DFT results

r2SCAN predicts that a FeCo(100) slab in Fd-3m has a work function of 3.77 eV. r2SCAN gives CaBi2Se4 in R-3m (temperature: 900, carriers: electrons, doping: 19) an AMSET n-type PF_best/PF_worst at 900 K and the optimal doping for the best axis of 40.9, a peak n-type ZT at 900 K with an assumed lattice thermal conductivity of 0.19, an electron deformation potential of 3.6 eV and a high-frequency dielectric constant used as input to AMSET of 10.4. r2SCAN gives TaRhP in Pnma a modulus of rigidity of 82 GPa and a Young modulus of 224 GPa. phonons at Γ and the response to a field (r²SCAN+rVV10) predicts that Ga4SnSb2Te in I-42m (temperature: 600, carriers: electrons, doping: 19) has an ε_static as supplied to AMSET of 17.4 and an effective polar optical phonon energy ħω_po of 22 meV. r²SCAN's bands fitted to HSE06's (with spin-orbit coupling) gives CdGeAsP in I212121 an E_g of the adopted band structure in HSE06 with spin-orbit interaction of 1.07 eV. r²SCAN+U predicts that RaLaMn2O6 in P4/mmm has an average volume per atom of 12.3 A^3/atom. r²SCAN+rVV10 predicts that a (201)-oriented surface of BaBiO(BO3) in Pnma has a surface formation energy of 0.59 J m⁻². HSE06 predicts that CdGa4As4Se in R3m has a calculated smallest direct band-gap energy E_g,dir of 1.06 eV, a crystal density of 5.33 g cm⁻³ and an energy above the convex hull of competing phases of 26 meV per atom. r2SCAN predicts that Ca5Au2 in C2/c has a magnetic moment of 0.00 μ_B/atom. r2SCAN predicts that silver subfluoride (Ag2F) in P-3m1 has a crystal density of 8.77 g cm⁻³, an energy above the convex hull of competing phases of -35 meV per atom, an energy of cohesion of 3.05 eV per atom and a Fermi-level density of states of 0.11 per eV per atom. When Ag2F (P-3m1) is measured, the density is 8.57 g/cm³. r2SCAN gives a Zr2Fe3Si(10-11) slab in P63/mmc a surface formation energy of 2.47 J m⁻². Boltzmann equation in r²SCAN, with Cd's mass set to 280 gives Ag2CdGeTe4 in I-4 (temperature: 300, mass of: Cd, mass: 280.0) a wave-like tunneling fraction of the lattice thermal conductivity at 300 K from the Boltzmann transport equation in r2SCAN with the mass of one element altered of 8.22 %, a four-phonon contribution to the total scattering rate of heat-carrying phonons at 300 K with one element's mass modified (BTE, r2SCAN) of 25.9 %, a phonon mean free path at 50% cumulative lattice thermal conductivity at 300 K (BTE, r2SCAN, one element's mass changed) of 80.4 nm, a r2SCAN phonon thermal conductivity in the a direction at 300 K from Boltzmann transport theory with one element's mass artificially altered of 0.93 W/m-K, a κ_l,b (300 K, BTE, r2SCAN, mass substitution on one element) of 0.93 W/m-K and a κ_L along c at 300 K (r2SCAN BTE, mass of one atomic species changed) of 0.96 W/m-K. r²SCAN+rVV10 predicts that AgCu2TaTe4 in I-4 (spin polarization neglected) has a calculated smallest direct band-gap energy E_g,dir of 0.67 eV. r2SCAN predicts that RbV4O10 in C2/m has a modulus of rigidity of 34 GPa and a Young modulus of 87 GPa. r²SCAN+U+rVV10 predicts that LaMoO3 in Pnma has an E_f of -2.98 eV per atom. r2SCAN predicts that a BaSr2Zn4(107) slab in Immm has a work function of 2.65 eV. r²SCANh gives BaCdGa4O8 in P-31m (remark: without LO-TO splitting) a top zone-centre optical mode of 853 1/cm. r2SCAN predicts that an AgZn2AlO4(102) slab in I-42m has a surface formation energy of 1.24 J m⁻². DD-r²SCANH with spin-orbit coupling predicts that wurtzite-stannite Cu2CdSiSe4 has a calculated band gap E_g of 1.57 eV. r²SCAN+rVV10 predicts that a Ta5W4(301) slab in I4/mmm has a work function of 4.93 eV. HSE06 gives ErMoO4Br in P-1 (remark: 4f levels left out) a calculated smallest direct band-gap energy E_g,dir of 3.45 eV and a calculated SOC-corrected band gap of 3.13 eV. r2SCAN predicts that defect chalcopyrite ZnGa2S4 has a modulus of rigidity of 32 GPa and a Young modulus of 79 GPa. HSE06 gives La2MgPtO6 in P21/c an average volume per atom of 12.4 A^3/atom. r2SCAN predicts that a Li5Mg2Ag5(20-3) slab in C2/m has a work function of 2.84 eV. Ziman's formula (on r²SCAN's electron-phonon coupling, with PBEsol's spin-orbit correction) gives Mg3Ir2In2 in R-3m a temperature coefficient of the phonon-limited resistivity at 300 K of 0.347 % per K. r²SCAN+rVV10 gives CuNiS2 in Cmc21 an average volume per atom of 16.1 A^3/atom. HSE06 predicts that SnV4O12 in C2 has a calculated smallest direct band-gap energy E_g,dir of 4.34 eV. r2SCAN predicts that ordered Mg0.8Zn0.2Se in R3m has an electronic contribution to the dielectric constant from r2SCAN of 4.64. r2SCAN predicts that a LiV2N3(001) slab in Cmcm has a surface formation energy of 0.62 J m⁻². Boltzmann equation in the hybrid HSE06 gives Nd3GdAl4O12 in Pm an off-diagonal share of the lattice thermal conductivity at 300 K in an HSE06 BTE calculation of 11.87 % and a mean ratio of phonon linewidth to phonon frequency at 300 K from the Boltzmann equation with HSE06 force constants of 2.17 %. r2SCAN gives TlPd2S3 in P-3m1 an average volume per atom of 21.7 A^3/atom. r²SCAN+U gives Y2VO4(AsO4) in I-4m2 a modulus of rigidity of 56 GPa and a Young modulus of 148 GPa.